Computed values

- MnPd3Ni4 (space group I4/mmm): HSE06 magnetic moment per atom 1.05 μB/atom
- Mn2Ga3 (space group P-3m1), biaxial ε∥ = -1.2%, (0001) plane: MS2 magnetic moment per atom 0.70 μB/atom
- LuBiO4 (space group P2_1/c): r²SCAN+D3(BJ) computed bandgap energy 1.16 eV
- Hf3ZrS8 (space group R-3m): SevenNet-l3i5+D3(BJ) (machine-learned potential) volume per atom 22.2 A^3/atom
- Yb2CN2Cl2 (space group C2/m): r2SCAN (remark: without LO-TO splitting) highest-frequency Γ mode without LO–TO splitting 2101 cm⁻¹
- Zr2FeCo (space group P4/mmm): PBEsol density of states N(E) averaged over approximately EF ± 0.2 eV 0.773 states/eV per atom, ⟨vF⟩ 3.473 10⁵ m/s, spin polarization ratio near the Fermi energy 27.60 %, maximum spin magnetic moment on a single atom 0.727 Bohr magnetons, E_MAE (easy axis > 0) 0.002 meV atom⁻¹, uniaxial magnetocrystalline anisotropy constant Ku (positive for easy axis) 0.019 MJ/m³
- Mg2Sc2Pt3 (space group R-3m), biaxial ε∥ = -1.5%, (0001) plane: r2SCAN out-of-plane strain ε⊥ for the (0001) orientation 1.573 %
- PtNi6Au (space group P4/mmm): PBEsol E_f 0.00 eV atom⁻¹
- AgZnNbO4 (space group I-4), -0.75% biaxial strain in the (001) plane: PBEsol volume per atom 16.0 A^3/atom
- AgCu3Au3In (space group P-6m2), at 6 gigapascals: r2SCAN lattice parameter a 5.652 Å, c lattice constant 4.424 Å, density 13.62 g/cc, average nearest-neighbor distance 2.743 Å, minimum first-shell distance around Au 2.736 Å, longest Au–neighbour distance in the first coordination sphere 2.903 Å
- CoPdAs (space group P4/nmm), keeping the CoCuAs lattice: LDA density of states N(E) averaged over approximately EF ± 0.2 eV 0.328 states/eV per atom
- Cu2CdSiS2Se2 (space group C2): PET-OMat-S (machine-learned potential) GH 26.44 GPa, Young's modulus (Voigt–Reuss–Hill average) 70.02 GPa, Hill-averaged Poisson ratio 0.324, longitudinal sound speed in the polycrystalline material 4.603 km/s, transverse acoustic velocity vT in polycrystalline form 2.347 km/s, ΘD (elastic) 283.0 K